{"compound": "perovskite BaTiO3 with 4 La for Ba and 4 Ga for Ti in 8 formula units", "system": "one quasi-random cell, stress-free", "method": "r2SCAN+rVV10", "remark": "not checked against measurements", "energy of formation from the perovskites, 0.5 BaTiO3 + 0.5 LaGaO3 [meV per formula unit]": 49.3}
{"compound": "trigonal Al3Ni2", "space_group": "P-3m1, No. 164", "system": "vacancy-mediated Cu diffusion, substitutional on the Ni site, paired with a Ni vacancy, chemical potentials limited by the elemental phases or spontaneous vacancy formation, competing compounds neglected", "method": "optB86b-vdW on r2SCAN geometries", "remark": "the same calculation in r2SCAN missed its lab check; diffusion in real samples may be far faster", "diffusion activation energy at the equilibrium vacancy concentration under Ni-rich conditions [eV]": 4.57, "diffusion activation energy at the equilibrium vacancy concentration under Al-rich conditions [eV]": 3.02}
{"compound": "wurtzite AlN", "space_group": "P63mc", "system": "Tc on Al's site, charge +1, spin 1/2, about Cs symmetry, nucleus: Tc with 4 N at 1.90 to 2.07 Å, part of the defect and with the most spin", "method": "r2SCAN on HSE06 geometries", "Voronoi spin population of the atom [electrons]": 0.771}
{"compound": "N_O near the a-Al2O3/a-InGaZn4O7 interface", "system": "interface 1, depth 6.4 Å into a-InGaZn4O7, CN(Ga) = 1, CN(In) = 1, CN(Zn) = 2", "method": "HISS", "remark": "one site in one model; includes a wider rearrangement of the stack; the same calculation in HSE06 missed its lab check", "E(+2/+1) − EV, with EV of amorphous InGaZn4O7 [eV]": 1.91, "E(+1/-1) − EV, with EV of amorphous InGaZn4O7 [eV]": 1.98}
{"compound": "the first intermediate in the aqueous cleavage of the Si-O bond of Si(OSiH3)(OH)F-OSiH3 (a cluster model of SiO2) by two HF", "system": "3 further explicit waters, etchant at 1 mol/L, its parts already together, associative path; at this point: adduct", "method": "B3LYP-D4/C-PCM", "Si–O distance to the leaving group [angstrom]": 1.672}
{"compound": "splitting of CoH(PF3)3* into CoH(PF3)2* + PF3* on the mixed cobalt/silicon-terminated CoSi2(110) surface", "method": "optB88-vdW//rev-vdW-DF2", "remark": "this method puts whole depositions too far uphill", "ΔrE for separately adsorbed species [eV]": -0.54}
{"compound": "α-cristobalite SiO2(101) with 4.9 Q³ silanols/nm²", "system": "intact adsorbed SrCp2, θ = 0.61 nm⁻²", "method": "r2SCAN on r2SCAN+rVV10 geometries", "vacuum-level shift upon adsorption (vs. the adsorbate-free surface) [eV]": 0.50}
{"compound": "amorphous-phase Ga2O3", "system": "O atom (bonded to 3 Ga; to 4 Ga without the defect; 2.36 Å from the defect) at an O vacancy (charge 0; the missing O was bonded to 3 Ga; nearest metals Ga at 1.6 Å, Ga at 1.7 Å, Ga at 1.8 Å, Ga at 3.2 Å and Ga at 3.4 Å)", "method": "HSE06 on r2SCAN geometries", "remark": "such values missed their lab check; a learned potential made the glass", "¹⁷O quadrupole coupling constant (C_Q) [MHz]": 3.07}
{"compound": "Zn_Ta substitutional defect in amorphous TaB2", "system": "average over sites", "method": "PBEsol on r2SCAN geometries", "remark": "not checked against measurements; a learned potential made the glass; some hops end in hardly any well; only 2 sites gave a value; sites were chosen for an easy hop of the host's atom", "migration barrier into a neighboring Ta vacancy [eV]": 0.30}
{"compound": "Si-Si bond cleavage in Si(SiH3)(OH)2-SiH3 (a cluster model of silicon) by OH⁻ in aqueous solution", "system": "explicit solvation by 4 further H2O, 1 mol dm⁻³ etchant, by an associative mechanism", "method": "ωB97M-V/C-PCM//B3LYP-D4", "remark": "this method missed its lab check; in ωB97M-V/SMD it lies below a neighboring minimum, so is no barrier from that side", "Gibbs free energy of TS2 (Si–Si bond cleavage) relative to the separated reactants at 25 °C [kJ mol⁻¹]": 7.0}
{"compound": "monoclinic HfO2", "system": "pair made of substitutional Ba on the Hf site and H at an interstitial site (Ba(Hf)–H(i)), charge -3, on the O site with 3 Hf at 2.04 to 2.14 Å, atom: Hf with 7 O at 1.96 to 2.33 Å and 1 H at 2.03 Å, 2.0 Å from the defect", "method": "r2SCAN ΔSCF", "remark": "such values missed their lab check, which had only other elements; the frozen core may make Hf's shifts 10 to 20% too large", "Hf 4f XPS chemical shift relative to the defect-free host [eV]": -1.04, "initial-state term of ΔEB(Hf 4f) (defective minus perfect crystal) [eV]": -0.90, "screening contribution to the Hf 4f binding-energy shift with respect to the pristine crystal [eV]": -0.14}
{"compound": "amorphous Ga-Zn oxide (Ga:Zn = 5:1)", "system": "Ga atom (bonded to 4 O; 1.65 Å from the defect) at an O vacancy (charge +2; the missing O was bonded to 2 Ga and 1 Zn; nearest metals Ga at 1.6 Å, Ga at 2.4 Å, Zn at 2.8 Å, Ga at 3.4 Å and Ga at 3.6 Å)", "method": "HSE06 on r2SCAN geometries", "remark": "such values missed their lab check; a learned potential made the glass", "⁷¹Ga quadrupole coupling C_Q (eQV_zz/h) [MHz]": -10.6}
{"compound": "bare rutile TiO2(110)", "system": "ordered monolayer of the thiol C10H5F17S (R-SH → RS* + H*, R = 1H,1H,2H,2H-perfluorodecyl, H* on a surface anion), 2.09 molecules per nm², 2 per cell", "method": "r2SCAN+rVV10 on rev-vdW-DF2 geometries", "remark": "not checked against measurements; sensitive to the slab's thickness", "grafting energy per molecule from the vapour onto the ungrafted surface (favourable when negative) [eV]": -1.89}
{"compound": "SiBr3CH3 adsorbed on Si-terminated Mo5Si3(110)", "method": "optB88-vdW//rev-vdW-DF2", "remark": "the same calculation in rev-vdW-DF2 missed its lab check on binding energies; an adsorbed state has a lower form, perhaps behind a barrier", "adsorption Gibbs free energy ΔG_ads(T, p) at T = 200 °C and p = 10 Pa, harmonic approximation [eV]": 0.69, "adsorption Gibbs free energy ΔG_ads(T, p) at T = 300 °C and p = 10 Pa, harmonic approximation [eV]": 0.94, "adsorption Gibbs free energy ΔG_ads(T, p) at T = 400 °C and p = 10 Pa, harmonic approximation [eV]": 1.20}
{"compound": "tetragonal N2TaTi", "space_group": "I41/amd, No. 141", "system": "vacancy-mediated Bi diffusion, atomically ordered alloy, impurity substituting for nitrogen and paired with a vacant nitrogen site", "method": "DFT-r2SCAN", "net atomic charge of Bi from Bader analysis, lowest-energy state [e]": -0.87, "magnetic moment of Bi in the lowest-energy state [Bohr magnetons]": 0, "relaxation volume in the lowest-energy state [Å^3]": 22.2, "minimum Bi-Ti distance in the ground state [angstrom]": 2.46, "minimum Bi-Ta distance in the ground state [angstrom]": 2.58, "minimum Bi-N distance in the ground state [angstrom]": 2.97}
{"compound": "a-In-Zn-O (cation ratio In:Zn = 1:1)", "system": "In atom (bonded to 6 O; 3.81 Å from the defect) at interstitial H (charge -1; as H on metal; nearest metals Zn at 1.6 Å, In at 2.0 Å, Zn at 2.4 Å, Zn at 2.7 Å and Zn at 3.1 Å)", "method": "DFT-r2SCAN", "remark": "not checked against measurements; a learned potential made the glass; usually not the lowest form at this charge; includes a lasting rearrangement of the glass; without the cell's charged background, about 0.2 eV higher per unit of positive charge; with the core hole its sign may differ", "initial-state In 1s binding energy relative to the average for indium in the defect-free film [eV]": -0.42, "initial-state In 1s core-level shift (CLS) from the same atom's binding energy in the pristine structure [eV]": -0.04}